Formula	Symmetry	Case	Method	Result
monoclinic NaSr$_9$Fe$_5$Mo$_5$O$_{30}$	C2, #5	-	r2SCAN+U	volume 12.3 Å³ per atom
orthorhombic Ge$_4$Se$_9$	Pca2$_1$, #29	-	the study of doping limits (r2SCAN+rVV10, against HSE06's band edges)	n-type doping limit below the conduction-band bottom 0.16 eV; p-type doping limit above the valence-band top 0.09 eV
orthorhombic NbWSi	Pnma, #62	-	r²SCAN	shear modulus 111 GPa; Young's modulus 287 GPa
pyrite-type nickel diphosphide	-	interstitial Cl atom	r²SCAN	change of the cell's net moment with one Cl atom added 0.00 μB
hexagonal TiMo$_2$AlC$_2$	P6$_3$/mmc, #194	-	r²SCAN	elongation of the equilibrium shape 1.28; flatness of the equilibrium shape 1; share of the equilibrium shape on its main form of face 46 %; mean surface energy of the equilibrium shape 2.25 J/m²; formation energy of a 5 nm particle -0.298 eV per atom; sphericity of the equilibrium shape 0.92
rhombohedral Na$_2$Pb(BO$_3$)$_2$	R$\bar{3}$, #148	-	HSE06	calculated least direct gap 3.86 eV
La6Rh3Te	P21/m	-	r2SCAN+rVV10	volume 30.1 Å³ per atom
orthorhombic Zr$_3$ZnN(1 3 0) surface	Cmcm, #63	-	GGA-PBEsol	work function 3.77 eV